PBE0-D3(BJ) gives the gas-phase reaction HfF2Cl2 → HfF2Cl + Cl a Hf-Cl distance to the leaving ligand in the reactant of 2.317 Å, a total Wiberg-Mayer bond order to the leaving ligand of 1.04, a relaxed force constant of the bond that breaks of 257 N/m, a Bader charge on the leaving ligand in the reactant of -0.63 e and an electronic dissociation energy to unrelaxed fragments of 531 kJ/mol.

PBE0-D3(BJ) gives the gas-phase reaction HfF3Cl → HfF3 + Cl a Hf-Cl distance to the leaving ligand in the reactant of 2.324 Å, a total Wiberg-Mayer bond order to the leaving ligand of 1.01, a relaxed force constant of the bond that breaks of 254 N/m, a Bader charge on the leaving ligand in the reactant of -0.64 e and an electronic dissociation energy to unrelaxed fragments of 530 kJ/mol.

PBE0-D3(BJ) gives the gas-phase reaction HfCl(NMe2)3 → Hf(NMe2)3 + Cl a Hf-Cl distance to the leaving ligand in the reactant of 2.390 Å, a total Wiberg-Mayer bond order to the leaving ligand of 0.83, a relaxed force constant of the bond that breaks of 194 N/m, a Bader charge on the leaving ligand in the reactant of -0.72 e and an electronic dissociation energy to unrelaxed fragments of 556 kJ/mol.